Compound	Symmetry	Case	Functional	Remark	ρ$_0$ [μΩ-cm]	Residual electrical resistivity normalized by defect concentration [μΩ cm per % of sites]
Ir	No. 225	randomly placed Rh atoms on Ir sites, mean over directions with stationary atoms, 25.0 defects for every 100 sites of the host lattice	LDA + Kubo-Greenwood on PBEsol geometries	spin-orbit coupling, which is left out, would probably raise it	3.1	0.12
Rh	Fm-3m	randomly placed Ir atoms on Rh sites, 5.8 per 100 lattice sites, atoms at rest, averaged over directions	r2SCAN + Kubo-Greenwood on PBEsol geometries	the extrapolation to zero broadening is over 20% unsure; may be somewhat high, as the method gives the perfect crystal a resistivity too; spin-orbit coupling, which is left out, would probably raise it	1.2	0.21
Mo	No. 229	randomly placed Ru atoms on Mo sites, mean over directions with stationary atoms, 3.0 defects for every 100 sites of the host lattice	PBEsol + Kubo-Greenwood	-	7.3	2.4
W	Im-3m	randomly placed Nb atoms on W sites, 6.0 per 100 lattice sites, atoms at rest, averaged over directions	LDA + Kubo-Greenwood on PBEsol geometries	the extrapolation to zero broadening is over 20% unsure; spin-orbit coupling, which is left out, would probably raise it	1.5	0.25
Cu	No. 225	randomly placed Ti atoms on Cu sites, mean over directions with stationary atoms, 12.0 defects for every 100 sites of the host lattice	PBEsol + Kubo-Greenwood	-	114	9.5
Al$_3$Sc	No. 221	randomly placed W atoms on Al sites, c = 12.0/100 per lattice site, or 16% relative to Al sites only, static ions, directional average	PBEsol + Kubo-Greenwood	-	163	14
NiAl	No. 221	randomly placed Mg atoms on Al sites, c = 25.0/100 per lattice site, or 50% relative to Al sites only, static ions, directional average	LDA + Kubo-Greenwood on PBEsol geometries	-	9.3	0.37
RuAl	Pm-3m	randomly placed Hf atoms on Al sites, 11.8 per 100 lattice sites, or 24% of the Al sites, atoms at rest, averaged over directions	LDA + Kubo-Greenwood on PBEsol geometries	-	42.2	3.6